beta-zirconium monosilicide [No. 63] was studied in r2SCAN meta-GGA (remark: not checked against measurements), where its ballistic conductance per unit area across the (001) plane equals 0.347 ×10¹⁵ S/m², its ballistic conductance per unit area across the (100) plane equals 0.307 ×10¹⁵ S/m², its ballistic conductance per unit area across the (010) plane equals 0.299 ×10¹⁵ S/m², its ballistic conductance per unit area across the (110) plane equals 0.312 ×10¹⁵ S/m², its ballistic conductance per unit area across the (101) plane equals 0.305 ×10¹⁵ S/m² and its ballistic conductance per unit area across the (011) plane equals 0.349 ×10¹⁵ S/m². Within r2SCAN with spin–orbit coupling, η2-CuAl [C2/m] (remark: not checked against measurements) is found to have a ballistic conductance per unit area across the (111) plane of 0.630 ×10¹⁵ S/m² and an orientation-averaged ballistic conductance per unit area of 0.612 ×10¹⁵ S/m². HfRuP [No. 189] was studied in DFT (PBEsol) (remark: not checked against measurements; the lattice has imaginary phonons at 295 K in one or more functionals), where its ballistic conductance per unit area across the (0001) plane equals 0.755 ×10¹⁵ S/m², its ballistic conductance per unit area across the (10-10) plane equals 0.282 ×10¹⁵ S/m², its ballistic conductance per unit area across the (11-20) plane equals 0.281 ×10¹⁵ S/m², its ballistic conductance per unit area across the (10-11) plane equals 0.654 ×10¹⁵ S/m² and its orientation-averaged ballistic conductance per unit area equals 0.483 ×10¹⁵ S/m². Y2Ni2In [No. 127] (r2SCAN structure) was studied in DFT (PBEsol), where its ballistic conductance per unit area across the (001) plane equals 0.508 ×10¹⁵ S/m², its ballistic conductance per unit area across the (100) plane equals 0.426 ×10¹⁵ S/m², its ballistic conductance per unit area across the (110) plane equals 0.467 ×10¹⁵ S/m², its ballistic conductance per unit area across the (101) plane equals 0.526 ×10¹⁵ S/m² and its ballistic conductance per unit area across the (111) plane equals 0.541 ×10¹⁵ S/m². Li2CdPb [No. 216] (r2SCAN structure) was studied in LAK (remark: the lattice has imaginary phonons at 295 K in one or more functionals), where its ballistic conductance per unit area across the (001) plane equals 0.140 ×10¹⁵ S/m², its ballistic conductance per unit area across the (110) plane equals 0.138 ×10¹⁵ S/m² and its ballistic conductance per unit area across the (111) plane equals 0.137 ×10¹⁵ S/m². Within DFT (PBEsol), hexagonal barium zirconium selenide [No. 194] (r2SCAN structure) (remark: without dispersion, so weakly bound layers or chains may lie too far apart; its Fermi surface is small, so slight doping could change this greatly; it has a gap, or nearly one, in some functional, so may be no metal) is found to have a ballistic conductance per unit area across the (0001) plane of 0.0308 ×10¹⁵ S/m², a ballistic conductance per unit area across the (10-10) plane of 0.0256 ×10¹⁵ S/m², a ballistic conductance per unit area across the (11-20) plane of 0.0259 ×10¹⁵ S/m² and a ballistic conductance per unit area across the (10-11) plane of 0.0282 ×10¹⁵ S/m². Na2AuSn3 [No. 194] (r2SCAN structure) was studied in LAK, where its ballistic conductance per unit area across the (0001) plane equals 0.0896 ×10¹⁵ S/m², its ballistic conductance per unit area across the (10-10) plane equals 0.0939 ×10¹⁵ S/m², its ballistic conductance per unit area across the (11-20) plane equals 0.0975 ×10¹⁵ S/m² and its ballistic conductance per unit area across the (10-11) plane equals 0.0893 ×10¹⁵ S/m². Within r2SCAN meta-GGA, W2CoB2 [No. 71] (r2SCAN structure, axes a < b < c) is found to have a ballistic conductance per unit area across the (111) plane of 0.730 ×10¹⁵ S/m². Within r2SCAN with spin–orbit coupling, Nb3Au2 [No. 139] (r2SCAN structure) is found to have a ballistic conductance per unit area across the (001) plane of 0.450 ×10¹⁵ S/m², a ballistic conductance per unit area across the (100) plane of 0.657 ×10¹⁵ S/m², a ballistic conductance per unit area across the (110) plane of 0.651 ×10¹⁵ S/m², a ballistic conductance per unit area across the (101) plane of 0.650 ×10¹⁵ S/m² and a ballistic conductance per unit area across the (111) plane of 0.649 ×10¹⁵ S/m². NiAs-type CuSn [P63/mmc] was studied in RPBE (remark: not checked against measurements), where its ballistic conductance per unit area across the (0001) plane equals 0.793 ×10¹⁵ S/m², its ballistic conductance per unit area across the (10-10) plane equals 0.835 ×10¹⁵ S/m², its ballistic conductance per unit area across the (11-20) plane equals 0.842 ×10¹⁵ S/m², its ballistic conductance per unit area across the (10-11) plane equals 0.807 ×10¹⁵ S/m² and its orientation-averaged ballistic conductance per unit area equals 0.808 ×10¹⁵ S/m². Within HSE06 hybrid DFT, La2InSi2 [Pbam] (r2SCAN structure, axes c < a < b) is found to have a ballistic conductance per unit area across the (001) plane of 0.334 ×10¹⁵ S/m², a ballistic conductance per unit area across the (100) plane of 0.154 ×10¹⁵ S/m², a ballistic conductance per unit area across the (010) plane of 0.181 ×10¹⁵ S/m², a ballistic conductance per unit area across the (110) plane of 0.161 ×10¹⁵ S/m², a ballistic conductance per unit area across the (101) plane of 0.296 ×10¹⁵ S/m² and a ballistic conductance per unit area across the (011) plane of 0.323 ×10¹⁵ S/m². La3Ga4Cl [No. 140] (r2SCAN structure) was studied in r2SCAN with spin–orbit coupling, where its ballistic conductance per unit area across the (001) plane equals 0.228 ×10¹⁵ S/m², its ballistic conductance per unit area across the (100) plane equals 0.194 ×10¹⁵ S/m², its ballistic conductance per unit area across the (110) plane equals 0.184 ×10¹⁵ S/m², its ballistic conductance per unit area across the (101) plane equals 0.223 ×10¹⁵ S/m² and its ballistic conductance per unit area across the (111) plane equals 0.211 ×10¹⁵ S/m². LiNi2Si [No. 225] (r2SCAN structure) was studied in r2SCAN meta-GGA, where its ballistic conductance per unit area across the (001) plane equals 1.14 ×10¹⁵ S/m², its ballistic conductance per unit area across the (110) plane equals 1.19 ×10¹⁵ S/m² and its ballistic conductance per unit area across the (111) plane equals 1.23 ×10¹⁵ S/m². LuRh3C [No. 221] (r2SCAN structure) was studied in HSE06 hybrid DFT, where its ballistic conductance per unit area across the (001) plane equals 0.0762 ×10¹⁵ S/m², its ballistic conductance per unit area across the (110) plane equals 0.0670 ×10¹⁵ S/m² and its ballistic conductance per unit area across the (111) plane equals 0.0673 ×10¹⁵ S/m². rock salt titanium carbide was studied in TASK (remark: not checked against measurements), where its ballistic conductance per unit area across the (001) plane equals 0.301 ×10¹⁵ S/m², its ballistic conductance per unit area across the (110) plane equals 0.318 ×10¹⁵ S/m², its ballistic conductance per unit area across the (111) plane equals 0.332 ×10¹⁵ S/m² and its orientation-averaged ballistic conductance per unit area equals 0.321 ×10¹⁵ S/m². Within r2SCAN meta-GGA, Hg2Cd [No. 139] (r2SCAN structure) (remark: the lattice has imaginary phonons at 295 K in one or more functionals) is found to have a ballistic conductance per unit area across the (001) plane of 0.721 ×10¹⁵ S/m², a ballistic conductance per unit area across the (100) plane of 0.590 ×10¹⁵ S/m², a ballistic conductance per unit area across the (110) plane of 0.592 ×10¹⁵ S/m², a ballistic conductance per unit area across the (101) plane of 0.641 ×10¹⁵ S/m² and a ballistic conductance per unit area across the (111) plane of 0.621 ×10¹⁵ S/m².